cubic BaSnO3, -1.5% axial strain in the [001] direction; DFT-PBE; strain energy: 2.430 meV per atom; stress along the uniaxial loading direction (positive for tension): -3.485 GPa
trigonal CuHgO2 (P3m1); MACE-MPA-0 (machine-learned potential); elastic stiffness c11: 82.35 GPa; elastic stiffness c12: 81.90 GPa; elastic stiffness c13: 59.98 GPa; elastic stiffness c33: 171.0 GPa; elastic stiffness c44: -70.18 GPa